Computed values

r2SCAN run on NbAlO4 (space group Cmmm, No. 65) finished: cell volume per atom = 10.3 Å^3/atom
vdW-DF-cx run on Al2AgLiSe3Te (space group P1, No. 1) finished: ΔHf = -0.75 eV per atom
PET-OMat-S (machine-learned potential) run on ordered AlAs0.5Sb0.5 (space group R3m, No. 160) finished: softest optical mode frequency at q = 0 (negative if unstable) = 42.87 1/cm, mean κ_lat (T = 300 K) = 25.21 W m-1 K-1, lattice thermal conductivity perpendicular to the c axis at 300 K = 29.06 W m-1 K-1, isotopically pure lattice thermal conductivity κ_pure at 300 K, averaged over x, y and z = 25.48 W m-1 K-1
PBEsol run on ReO3 (space group P4/mmm, No. 123) finished: density of states N(E) averaged over approximately EF ± 0.4 eV = 0.216 states/eV per atom, energy difference ΔE with respect to the Pm-3m phase = -3.19 meV per atom